At the r²SCAN+rVV10 level, Ho5NiSb2 [Pnma] shows a number of electrons in occupied 5d states per Ho atom of 2.2, a holmium 5d band centre (filled states only, Fermi level at zero) of -2.05 eV, a number of electrons in occupied 3d states per Ni atom of 8.8, a nickel 3d band centre (filled states only, Fermi level at zero) of -2.30 eV, a number of electrons in occupied 5s states per Sb atom of 1.5 and an antimony 5s band centre (filled states only, Fermi level at zero) of -10.02 eV.
At the DFT-r2SCAN level, cubic YbSiO3 [Pm-3m] shows a number of electrons in occupied 2p states per O atom of 4.6 and an oxygen 2p band centre (filled states only, Fermi level at zero) of -7.87 eV.
According to r²SCAN+rVV10, rhombohedral AlGeSe [R-3m] has a number of electrons in occupied 3p states per Al atom of 1.6, a number of electrons in occupied 4s states per Ge atom of 1.2, a germanium 4s band centre (filled states only, valence band top at zero) of -8.99 eV, a number of electrons in occupied 4p states per Ge atom of 2.9, a germanium 4p band centre (filled states only, valence band top at zero) of -3.22 eV and a number of electrons in occupied 4p states per Se atom of 4.6.
At the DFT-r2SCAN level, trigonal Mg6Pd2Pt [P-3m1] shows a number of electrons in occupied 4d states per Pd atom of 9.7, a palladium 4d band centre (filled states only, Fermi level at zero) of -3.17 eV, a number of electrons in occupied 5d states per Pt atom of 9.5 and a platinum 5d band centre (filled states only, Fermi level at zero) of -3.29 eV.
At the DFT-r2SCAN level, trigonal ZrRu3Ga2 [P-3m1] shows a number of electrons in occupied 4p states per Ga atom of 2.1 and a gallium 4p band centre (filled states only, Fermi level at zero) of -3.31 eV.
According to DFT-r2SCAN, tetragonal CaIr2Ga2 [P4/nmm] has a number of electrons in occupied 5d states per Ir atom of 8.3, an iridium 5d band centre (filled states only, Fermi level at zero) of -2.40 eV, a number of electrons in occupied 4s states per Ga atom of 1.2, a gallium 4s band centre (filled states only, Fermi level at zero) of -7.00 eV, a number of electrons in occupied 4p states per Ga atom of 2.2 and a gallium 4p band centre (filled states only, Fermi level at zero) of -3.44 eV.
At the DFT-r2SCAN level, tetragonal Zr2Pd2In [P42/mnm] shows a number of electrons in occupied 4d states per Zr atom of 2.9, a zirconium 4d band centre (filled states only, Fermi level at zero) of -2.31 eV, a number of electrons in occupied 4d states per Pd atom of 9.2, a palladium 4d band centre (filled states only, Fermi level at zero) of -3.88 eV, a number of electrons in occupied 5s states per In atom of 1.2 and an indium 5s band centre (filled states only, Fermi level at zero) of -5.93 eV.
According to r²SCAN+U, triclinic Cs2KNp2O7 [P-1] has a number of electrons in occupied 5p states per Cs atom of 5.9, a cesium 5p band centre (filled states only, valence band top at zero) of -7.92 eV, a number of electrons in occupied 3p states per K atom of 6.0, a potassium 3p band centre (filled states only, valence band top at zero) of -12.73 eV, a number of electrons in occupied 6d states per Np atom of 1.6 and a neptunium 6d band centre (filled states only, valence band top at zero) of -3.75 eV.
According to DFT-r2SCAN, orthorhombic Ca2MgZn2 [Cmmm] has a number of electrons in occupied 3d states per Zn atom of 10 and a zinc 3d band centre (filled states only, Fermi level at zero) of -7.40 eV.
According to r²SCAN+rVV10, Pb3(AsO4)Br3 [R3m] has a number of electrons in occupied 6s states per Pb atom of 1.9, a lead 6s band centre (filled states only, valence band top at zero) of -5.60 eV, a number of electrons in occupied 6p states per Pb atom of 1.0, a lead 6p band centre (filled states only, valence band top at zero) of -2.37 eV, a number of electrons in occupied 4s states per As atom of 0.5 and an arsenic 4s band centre (filled states only, valence band top at zero) of -8.63 eV.
At the r²SCAN+rVV10 level, monoclinic C10H15ClN4O4 [P21] shows a number of electrons in occupied 2p states per C atom of 2.6, a carbon 2p band centre (filled states only, valence band top at zero) of -5.87 eV, a number of electrons in occupied 1s states per H atom of 0.7, a hydrogen 1s band centre (filled states only, valence band top at zero) of -5.86 eV, a number of electrons in occupied 2p states per O atom of 4.5 and an oxygen 2p band centre (filled states only, valence band top at zero) of -3.78 eV.
At the DFT-r2SCAN level, orthorhombic YRuIn2 [Cmcm] shows a number of electrons in occupied 5p states per In atom of 2.1 and an indium 5p band centre (filled states only, Fermi level at zero) of -2.93 eV.
At the DFT-r2SCAN level, hexagonal LaRhPdIn [P-6m2] shows a number of electrons in occupied 4d states per Pd atom of 9.3, a palladium 4d band centre (filled states only, Fermi level at zero) of -3.10 eV, a number of electrons in occupied 5s states per In atom of 1.2, an indium 5s band centre (filled states only, Fermi level at zero) of -6.02 eV, a number of electrons in occupied 5p states per In atom of 2.0 and an indium 5p band centre (filled states only, Fermi level at zero) of -2.73 eV.
At the DFT-r2SCAN level, orthorhombic LaAuGa2 [Cmcm] shows a number of electrons in occupied 4s states per Ga atom of 1.1, a gallium 4s band centre (filled states only, Fermi level at zero) of -6.61 eV, a number of electrons in occupied 4p states per Ga atom of 2.1 and a gallium 4p band centre (filled states only, Fermi level at zero) of -3.05 eV.
At the DFT-r2SCAN level, monoclinic La2Mg3Ru2 [C2/m] shows a number of electrons in occupied 5d states per La atom of 2.4, a lanthanum 5d band centre (filled states only, Fermi level at zero) of -1.90 eV, a number of electrons in occupied 4f states per La atom of 0.2, a lanthanum 4f band centre (filled states only, Fermi level at zero) of -1.41 eV, a number of electrons in occupied 4d states per Ru atom of 7.6 and a ruthenium 4d band centre (filled states only, Fermi level at zero) of -1.93 eV.
According to DFT-r2SCAN, hexagonal CePdAl [P-62m] has a number of electrons in occupied 5d states per Ce atom of 2.2, a cerium 5d band centre (filled states only, Fermi level at zero) of -2.28 eV, a number of electrons in occupied 4f states per Ce atom of 1.2, a cerium 4f band centre (filled states only, Fermi level at zero) of -0.25 eV, a number of electrons in occupied 4d states per Pd atom of 9.2 and a palladium 4d band centre (filled states only, Fermi level at zero) of -3.66 eV.
At the DFT-r2SCAN level, tetragonal Li2UNpN4 [I-4m2] shows a number of electrons in occupied 6d states per U atom of 2.0, a uranium 6d band centre (filled states only, valence band top at zero) of -3.89 eV, a number of electrons in occupied 5f states per U atom of 2.6, a uranium 5f band centre (filled states only, valence band top at zero) of -2.20 eV, a number of electrons in occupied 6d states per Np atom of 1.9 and a neptunium 6d band centre (filled states only, valence band top at zero) of -3.61 eV.
According to DFT-r2SCAN, monoclinic Ba8Au2Sb [Cm] has a number of electrons in occupied 5p states per Ba atom of 6.0, a barium 5p band centre (filled states only, Fermi level at zero) of -14.64 eV, a number of electrons in occupied 5d states per Au atom of 9.8, a gold 5d band centre (filled states only, Fermi level at zero) of -4.52 eV, a number of electrons in occupied 5s states per Sb atom of 1.9 and an antimony 5s band centre (filled states only, Fermi level at zero) of -8.85 eV.
According to DFT-r2SCAN, MnPd3Cu2 [P-3m1] has a number of electrons in occupied 3d states per Mn atom of 5.4, a manganese 3d band centre (filled states only, Fermi level at zero) of -3.11 eV, a number of electrons in occupied 4d states per Pd atom of 9.5, a palladium 4d band centre (filled states only, Fermi level at zero) of -2.96 eV, a number of electrons in occupied 3d states per Cu atom of 9.8 and a copper 3d band centre (filled states only, Fermi level at zero) of -2.20 eV.
At the DFT-r2SCAN level, Ga3Ge [Pm-3m] shows a number of electrons in occupied 4p states per Ge atom of 2.4 and a germanium 4p band centre (filled states only, Fermi level at zero) of -3.84 eV.
At the DFT-r2SCAN level, rhombohedral ZrNb7 [R-3m] shows a number of electrons in occupied 4d states per Zr atom of 3.1, a zirconium 4d band centre (filled states only, Fermi level at zero) of -1.56 eV, a number of electrons in occupied 4d states per Nb atom of 4.2 and a niobium 4d band centre (filled states only, Fermi level at zero) of -1.61 eV.
According to r²SCAN+rVV10, monoclinic KGeICl2 [P21/m] has a number of electrons in occupied 3p states per K atom of 6.0, a potassium 3p band centre (filled states only, valence band top at zero) of -12.83 eV, a number of electrons in occupied 4s states per Ge atom of 1.8, a germanium 4s band centre (filled states only, valence band top at zero) of -6.14 eV, a number of electrons in occupied 4p states per Ge atom of 1.8 and a number of electrons in occupied 5p states per I atom of 5.3.
At the DFT-r2SCAN level, trigonal La2MgAu4Sn [P-3m1] shows a number of electrons in occupied 5s states per Sn atom of 1.5, a tin 5s band centre (filled states only, Fermi level at zero) of -7.20 eV, a number of electrons in occupied 5p states per Sn atom of 3.0 and a tin 5p band centre (filled states only, Fermi level at zero) of -2.47 eV.
At the r²SCAN+rVV10 level, hexagonal Ba2CuZn [P63/mmc] shows a number of electrons in occupied 5p states per Ba atom of 6.0, a barium 5p band centre (filled states only, Fermi level at zero) of -14.29 eV, a number of electrons in occupied 3d states per Cu atom of 9.9, a copper 3d band centre (filled states only, Fermi level at zero) of -2.95 eV, a number of electrons in occupied 3d states per Zn atom of 10 and a zinc 3d band centre (filled states only, Fermi level at zero) of -7.37 eV.
At the r²SCAN+rVV10 level, triclinic C26H26Br2O2P2 [P-1] shows a number of electrons in occupied 2p states per O atom of 4.9, an oxygen 2p band centre (filled states only, valence band top at zero) of -5.02 eV, a number of electrons in occupied 4p states per Br atom of 5.7 and a bromine 4p band centre (filled states only, valence band top at zero) of -0.29 eV.
According to DFT-r2SCAN, tetragonal V5Si2P [I4/mcm] has a number of electrons in occupied 3d states per V atom of 4.1, a vanadium 3d band centre (filled states only, Fermi level at zero) of -2.29 eV, a number of electrons in occupied 3p states per Si atom of 3.0, a silicon 3p band centre (filled states only, Fermi level at zero) of -4.40 eV, a number of electrons in occupied 3p states per P atom of 3.8 and a phosphorus 3p band centre (filled states only, Fermi level at zero) of -5.07 eV.
At the DFT-r2SCAN level, Cu6Zn3As4S12 [P1] shows a number of electrons in occupied 4p states per As atom of 2.8, a number of electrons in occupied 3p states per S atom of 4.8 and a sulfur 3p band centre (filled states only, valence band top at zero) of -4.34 eV.
According to DFT-r2SCAN, ZrTiRu [Imma] has a number of electrons in occupied 4d states per Zr atom of 3.0, a zirconium 4d band centre (filled states only, Fermi level at zero) of -1.72 eV, a number of electrons in occupied 3d states per Ti atom of 2.9, a titanium 3d band centre (filled states only, Fermi level at zero) of -1.65 eV, a number of electrons in occupied 4d states per Ru atom of 7.4 and a ruthenium 4d band centre (filled states only, Fermi level at zero) of -2.54 eV.
At the DFT-r2SCAN level, tetragonal Sr2Ag3ZnAl4 [P-4m2] shows a number of electrons in occupied 4d states per Ag atom of 9.8, a silver 4d band centre (filled states only, Fermi level at zero) of -5.51 eV, a number of electrons in occupied 3d states per Zn atom of 10, a zinc 3d band centre (filled states only, Fermi level at zero) of -7.46 eV, a number of electrons in occupied 3p states per Al atom of 2.7 and an aluminum 3p band centre (filled states only, Fermi level at zero) of -2.33 eV.
According to DFT-r2SCAN, orthorhombic Fe5Co [Cmmm] has a number of electrons in occupied 3d states per Fe atom of 6.8, an iron 3d band centre (filled states only, Fermi level at zero) of -2.41 eV, a number of electrons in occupied 3d states per Co atom of 7.8 and a cobalt 3d band centre (filled states only, Fermi level at zero) of -2.51 eV.
At the DFT-r2SCAN level, orthorhombic Ca3Au2Si3 [Cmcm] shows a number of electrons in occupied 5d states per Au atom of 9.7, a gold 5d band centre (filled states only, Fermi level at zero) of -5.25 eV, a number of electrons in occupied 3p states per Si atom of 3.6 and a silicon 3p band centre (filled states only, Fermi level at zero) of -2.47 eV.
According to r²SCAN+rVV10, Pb2AcPaS6 [R3] has a number of electrons in occupied 6s states per Pb atom of 1.9, a lead 6s band centre (filled states only, valence band top at zero) of -6.34 eV, a number of electrons in occupied 6p states per Pb atom of 1.4, a number of electrons in occupied 6d states per Ac atom of 1.7, a number of electrons in occupied 5f states per Ac atom of 0.5 and an actinium 5f band centre (filled states only, valence band top at zero) of -2.91 eV.